Simulation summary

- Tm(SeO3)Cl (Pnma), (001) surface, ending in Cl over O: r²SCAN (remark: 4f levels left out) height of occupied surface states above the valence-band maximum (VBM) 0.85 eV, isotropic surface stress f (tensile positive) 0.7 N/m
- Cs$_2$NaErCl$_6$ (Fm$\bar{3}$m), Er-site vacancy, in the growth that favours it most: r2SCAN+rVV10 with HSE06 band edges (remark: further charges may be stable) E$_{form}$ at the VBM (q = -3) 11.77 eV
- kagome-staircase nickel orthovanadate, (110) surface plane, O termination above half a layer of O and NiVO: r2SCAN+U Ni magnetic moment (topmost sites, within atomic spheres) 1.61 μ_B
- Mg$_3$HgSe$_4$ (P$\bar{4}$3m), F atom occupying a Se lattice site, in the growth that favours it most: r2SCAN+rVV10 with HSE06 band edges midgap formation energy 1.39 eV